compound	symmetry	system	functional	result	experiment
Ag3NbTe3S	R3m	-	DFT-PBE	electron band mass 1.06 m0	-
GeBiTe2	P2/m	(110) surface, 6.2-Å-thick slab	DFT-PBEsol	work function Φ 4.3 eV	-
orthorhombic indium monosulfide	-	(010) surface, 21.3-Å-thick slab	DFT-PBEsol	work function Φ 4.4 eV	-
trigonal lithium niobate	-	(11-20) surface, 7.6-Å-thick slab	DFT (LDA)	calculated bandgap energy 2.7 eV	bulk LiNbO3 (R3c): band gap = 4.19 eV (ultraviolet reflectivity)
ordered Rb0.5Na0.5HO	Pm	N_{O} defect (6-fold site), 1 out of 12	MACE-MPA-0 (machine-learned potential)	substitution energy E_sub 4.9 eV	-
Ga2AlPSb2	P3m1	Vac_{Al}^× defect, 24-site supercell	TPSS	N(E) within ~0.4 eV of E_F 0.301 states/eV per atom	-
IrO2 (iridium oxide)	P4_2/mnm	(100) surface, 4.5-Å-thick slab	PET-OMat-S (machine-learned potential)	E_surf 1.8 J m⁻²	-
CaMnSi	P4/nmm	Ge substituting for Si, 1 in 8	DFT-PBE	a-axis lattice constant 3.943 angstrom; cell parameter along the c axis 7.737 angstrom; average nearest-neighbor distance at the 4-coordinate dopant site 2.484 angstrom; volumetric strain based on volume per atom 0.337 %	-